Calculations on orthorhombic Cd2MgSe3 in Imm2 with Boltzmann equation in r2SCAN+rVV10 yield a relative coherence contribution to the lattice thermal conductivity at room temperature (BTE, r2SCAN) of 1.66 %, a ratio of largest to smallest principal lattice thermal conductivity at room temperature from the phonon Boltzmann equation at the r²SCAN level of 1.32, a lattice thermal conductivity along the least conductive direction at room temperature (BTE, r2SCAN) of 4.34 W m⁻¹ K⁻¹, a r2SCAN BTE mode-averaged phonon linewidth normalized by frequency at room temperature of 1.74 % and a mean κ_lat at room temperature obtained by solving the phonon Boltzmann equation with r2SCAN force constants of 4.98 W m⁻¹ K⁻¹. Calculations on Al2GeTe in I-42d with Meep, on r2SCAN with the gap of HSE06 yield a WGP ER (λ = 193 nm) of 16.4 dB and a wire grid polarizer transmission (193 nm) of 34 %.